DFT results

(01-12) L11 CoPt surface | r²SCAN | γ_surf: 1.69 J/m^2
uzonite (As4S5), (001) surface plane | r2SCAN+rVV10 | γ_surf: 0.19 J/m^2
(111) SrBrF5 surface [P21/m, no. 11] | r²SCAN | γ_surf: 0.19 J/m^2
(0001) LaBiOSe2 surface [R-3m, no. 166] | r2SCAN+rVV10 | γ_surf: 0.15 J/m^2
Sr6CaBi2F10 [I4/mmm], (105) surface | r²SCAN | γ_surf: 0.55 J/m^2
(001) monoclinic FePO4 surface | r2SCAN+U | γ_surf: 0.63 J/m^2
(011) LuCuZnAs2 surface [Pnma, no. 62] | r²SCAN | γ_surf: 0.66 J/m^2
Cu(CO)(HF)(BF4) [P21/m, no. 11], (40-1) surface plane | r2SCAN+U+rVV10 | γ_surf: 0.17 J/m^2
Cs2TiSnMo2O8(AsO4)2 [P-1], (2-12) surface | r²SCAN | γ_surf: 0.41 J/m^2
SrPd2Al2 [I4/mmm], (105) surface | r²SCAN | γ_surf: 0.94 J/m^2
Ti2MoC3 [Immm], (130) surface | r²SCAN | γ_surf: 1.53 J/m^2
La2BiO2 [Ibam], (213) surface | r²SCAN | γ_surf: 0.70 J/m^2
Bi2Br5Cl [Pm], (101) surface | r2SCAN+rVV10 | γ_surf: 0.22 J/m^2
(001) Ca3Ta2Si surface [P4/nmm, no. 129] | r²SCAN | γ_surf: 0.54 J/m^2
(11-20) Ag3Au3Ge4Si6P12 surface [R3m, no. 160] | r²SCAN (remark: may be polar) | γ_surf: 0.96 J/m^2
(210) MgBeTe2 surface [Pna21, no. 33] | r²SCAN | γ_surf: 0.33 J/m^2
(10-11) TaMoAs2 surface [P-6m2, no. 187] | r²SCAN | γ_surf: 1.73 J/m^2
(121) CaYZn4 surface [Immm, no. 71] | r²SCAN | γ_surf: 0.94 J/m^2
Mg6Ga2N [P4/mmm], (001) surface | r²SCAN | γ_surf: 0.92 J/m^2
(011) Mg2AsI6Br surface [P-1, no. 2] | r²SCAN | γ_surf: 0.11 J/m^2
(101) MoPt2-type WPt2 surface | r²SCAN | γ_surf: 2.21 J/m^2
Mo3Te2Se4 [Cm], (001) surface | r2SCAN+rVV10 | γ_surf: 0.18 J/m^2
(103) IrTe3 surface [Pnnm, no. 58] | r2SCAN+rVV10 | γ_surf: 0.67 J/m^2
(11-23) PbBiFeHfO6 surface [R3, no. 146] | r2SCAN+U (remark: may be polar) | γ_surf: 1.05 J/m^2
(13-2) Pd3CuZn5 surface [C2/m, no. 12] | r²SCAN | γ_surf: 1.21 J/m^2
CdSb2 [Pna21], (301) surface | r²SCAN (remark: may be polar) | γ_surf: 0.38 J/m^2
(111) Ra2PbTiO6 surface [Fm-3m, no. 225] | r²SCAN | γ_surf: 1.22 J/m^2
(001) Pt5Si3 surface [Amm2, no. 38] | GGA-PBEsol | γ_surf: 1.64 J/m^2
(01-12) Sc5O4 surface [P-3m1, no. 164] | r²SCAN | γ_surf: 1.25 J/m^2
(101) Mo2B surface [I4/m, no. 87] | r²SCAN | γ_surf: 3.19 J/m^2
(111) La6Mg23Bi surface [Fm-3m, no. 225] | r²SCAN | γ_surf: 0.90 J/m^2
Ca3PbSe4 [Pm-3m], (210) surface | r2SCAN+rVV10 | γ_surf: 0.72 J/m^2